At the r²SCAN+rVV10 level, C16H8N2 [P-1, No. 2] shows a hole mass (harmonic mean over directions) of 2.937 m_e.
According to r²SCAN+rVV10, Hf2S2SeTe [Cm, No. 8] (Cm ordered phase, 50% dissimilar pairs) (remark: doubtful: the gap is so narrow that the bands may be inverted) has a hole mass (harmonic mean over directions) of 0.331 m_e.
At the rVV10 level, C10H6P4O4 [Fmmm, No. 69] (remark: doubtful: the gap is so narrow that the bands may be inverted) shows a hole mass (harmonic mean over directions) of 0.185 m_e.
According to HSE06+D3(BJ), C6H4ClN3 [P-1] (at 1 GPa) (remark: doubtful) has a hole mass (harmonic mean over directions) of 3.311 m_e.
At the GGA-PBEsol level, digallium pentatelluride (Ga2Te5) [I4/m, No. 87] (ε_[100] = +3%, uniaxial) (remark: doubtful) shows a hole mass (harmonic mean over directions) of 0.414 m_e.
According to TPSS, 15R-zinc sulfide (+4.5% biaxial (0001) strain at constant perpendicular cell length) has a hole mass (harmonic mean over directions) of 0.407 m_e. In experiments on unstrained ZnS (phase not stated), the hole mass is 0.57 m_e (average weighted mass).
At the HSE06+D3 level, C2H8N2 [P21/c, No. 14] (pressure: 4 GPa) (remark: doubtful) shows a hole mass (harmonic mean over directions) of 1.004 m_e.
At the r²SCAN level, thortveitite (scandium disilicate) (pressure: 3 GPa) shows a hole mass (harmonic mean over directions) of 2.958 m_e.
At the LDA level, carbon ditelluride (CTe2) [Pbcn, No. 60] (pressure: 0.5 GPa) shows a hole mass (harmonic mean over directions) of 0.202 m_e.
At the r²SCAN level, Ga2BAs3 [Cmc21, No. 36] shows a hole mass (harmonic mean over directions) of 0.180 m_e.
According to rev-vdW-DF2, CdI2-type SiS2 [P-3m1] has a hole mass (harmonic mean over directions) of 0.508 m_e.
At the TASK level, C20H14S2 [P21/c, No. 14] (pressure: 3 GPa) shows a hole mass (harmonic mean over directions) of 1.928 m_e.
At the TASK level, BaPbTe2 [P4/mmm, No. 123] (remark: doubtful) shows a hole mass (harmonic mean over directions) of 0.579 m_e.
At the SCAN+rVV10 level, Sr6TeS4Se [C2/m, No. 12] (pressure: 2 GPa) shows a hole mass (harmonic mean over directions) of 0.519 m_e.
At the rVV10 level, C11H15CuCl2N2O2 [P1, No. 1] (pressure: 1 GPa) (remark: doubtful: the cell isn't fully relaxed) shows a hole mass (harmonic mean over directions) of 3.283 m_e.
According to MS1, CdTiN2 [I-42d, No. 122] has a hole mass (harmonic mean over directions) of 0.969 m_e.
At the GGA-PBEsol level, HfAl2F8 [C2/m, No. 12] ((010)-plane biaxial strain: -1%) shows a hole mass (harmonic mean over directions) of 1.900 m_e, an energy relative to the unstrained cell of 1.986 meV/atom and a mean in-plane stress, positive in tension of -1.783 GPa.
At the GGA-PBEsol level, SrPbSn2O6 [I-42m, No. 121] ((100)-plane biaxial strain: -1.5%) shows a hole mass (harmonic mean over directions) of 1.427 m_e, a median energy of the optical transitions of 6.871 eV, an energy relative to the unstrained cell of 5.786 meV/atom and a mean in-plane stress, positive in tension of -4.486 GPa.
According to r²SCAN+D3(BJ), XeC2O4F2 [C2/m, No. 12] ((100)-plane biaxial strain: -4.5%) (remark: doubtful) has a hole mass (harmonic mean over directions) of 4.040 m_e.
According to GGA-PBEsol, Cs2Rb2AgAuP2 [C2] (+1.2% shear strain between [010] and [100]) has a hole mass (harmonic mean over directions) of 1.810 m_e, an energy relative to the unstrained cell of 0.047 meV/atom and a shear stress of 0.039 GPa.
At the GGA-PBEsol level, AgInTe2 [I-42d] (at 3 GPa) (remark: doubtful: the gap is so narrow that the bands may be inverted) shows a hole mass (harmonic mean over directions) of 0.067 m_e.
At the HSE06+D3 level, C10H10O2S2 [C2/c, No. 15] ((010)-plane biaxial strain: -0.75%) (remark: doubtful) shows a hole mass (harmonic mean over directions) of 3.881 m_e.
According to GGA-PBEsol, TeSe3O [P1, No. 1] (pressure: 1 GPa) (remark: doubtful) has a hole mass (harmonic mean over directions) of 0.624 m_e.
According to TASK, Na2MgGeS4 [I-42m, No. 121] has a hole mass (harmonic mean over directions) of 1.048 m_e.